RPA@r²SCAN predicts that Fe3N2 (R-3c, No. 167) (remark: doubtful: it includes the strain energy of another functional's geometry) has an energy of formation of 0.22 eV per atom.
GGA-PBEsol gives Al3Te2Se2 (C2/m, No. 12) an energy of formation of -0.51 eV per atom.
r²SCAN gives BeMgO2 (I-42d, No. 122) an energy of formation of -2.88 eV per atom.
r²SCAN+D3(BJ) predicts that In2AlGa3Se6 (P-1, No. 2) (P-1 order with 20% unlike pairs) (remark: doubtful: it includes the strain energy of another functional's geometry) has an energy of formation of -0.66 eV per atom.
PET-OMat-S (machine-learned potential) predicts that Rb2SnBrI3 (I4mm, No. 107) has an energy of formation of -1.24 eV per atom.
LDA gives Mg4PtCu3 (P4/mmm) (remark: doubtful: it includes the strain energy of another functional's geometry) an energy of formation of -0.27 eV per atom.
LDA gives Ti2MnFePt2Al2 (P-4m2) an energy of formation of -0.74 eV per atom.
r²SCAN predicts that Hg3Zn4S5Se2 (R3m, No. 160) has an energy of formation of -0.58 eV per atom.
SevenNet-l3i5 (machine-learned potential) gives Ba2BiO3F (P4/nmm) an energy of formation of -2.35 eV per atom.
MACE-MPA-0 (machine-learned potential) gives MnFe3PtNi3 (Imm2, No. 44) an energy of formation of -0.10 eV per atom.
r²SCAN predicts that NbIrGa5 (P4/mmm, No. 123) has an energy of formation of -0.30 eV per atom.
GGA-PBEsol gives LaCoInGaBi (P1, No. 1) an energy of formation of -0.36 eV per atom.
PBEsol+D3 predicts that SrCa4MgS6 (C2/m) (remark: doubtful: it includes the strain energy of another functional's geometry) has an energy of formation of -2.25 eV per atom.
GGA-PBEsol gives Ta3Nb3Pt2 (Pmm2) an energy of formation of -0.43 eV per atom.
r²SCAN predicts that ZrHfCu (P4/mmm, No. 123) has an energy of formation of -0.15 eV per atom.
PET-OMat-S (machine-learned potential) predicts that ScTlSe2 (R-3m) has an energy of formation of -1.26 eV per atom.
r²SCAN gives Cr3Si (Fm-3m, No. 225) (remark: doubtful) an energy of formation of -0.13 eV per atom. Measurements on Cr3Si (Pm-3n) find a formation enthalpy of -138 kJ/mol (298 K).
HSE06 gives AgCd2AlTe4 (I-42m, No. 121) an energy of formation of -0.54 eV per atom.
GGA-PBEsol gives Co4Pt3 (I4/mmm, No. 139) an energy of formation of -0.03 eV per atom.
BEEF-vdW gives TaCoIr (P6_3/mmc, No. 194) an energy of formation of -0.45 eV per atom.
PET-OMat-S (machine-learned potential) predicts that Rb3TaSeTe3 (Cm) (Cm order with 47% unlike pairs) has an energy of formation of -0.88 eV per atom.
LDA predicts that Pd2AuCuSn4 (P-3m1) (remark: doubtful: it includes the strain energy of another functional's geometry) has an energy of formation of -0.35 eV per atom.
MACE-MPA-0 (machine-learned potential) predicts that Bi2GeN2O2 (P-3m1) has an energy of formation of -0.20 eV per atom.
LDA gives C12H10Cl2CdN2O4 (P-1) (remark: doubtful: it includes the strain energy of another functional's geometry) an energy of formation of -0.49 eV per atom.
MACE-MPA-0 (machine-learned potential) predicts that Sc4RhCo3 (P4/mmm, No. 123) has an energy of formation of -0.52 eV per atom.
HSE06 gives Pd5Ge (Cmme) (remark: doubtful: it includes the strain energy of another functional's geometry) an energy of formation of -0.38 eV per atom.
BEEF-vdW gives La3Y2ScO9 (P3m1, No. 156) (remark: doubtful: it includes the strain energy of another functional's geometry) an energy of formation of -3.47 eV per atom.
LDA gives SnPb5O8 (P-1, No. 2) (remark: doubtful: it includes the strain energy of another functional's geometry) an energy of formation of -1.40 eV per atom.
HSE06+D3(BJ) gives CdSe (P63/mmc) (started as NiAs type) an energy of formation of -0.60 eV per atom. Measurements on CdSe (α, P63mc) find a formation enthalpy of -143.1 kJ/mol, or -0.7416 eV/atom (298.15 K, selected value from second and third law evaluations, vapour pressure and EMF).
GGA-PBEsol gives SrGe2Te3 (Immm, No. 71) an energy of formation of -0.54 eV per atom.
GGA-PBEsol predicts that Y2Pt3PdAl2 (P3m1, No. 156) has an energy of formation of -1.12 eV per atom.
GGA-PBEsol predicts that Ag2AlGaSTe3 (P1, No. 1) has an energy of formation of -0.33 eV per atom.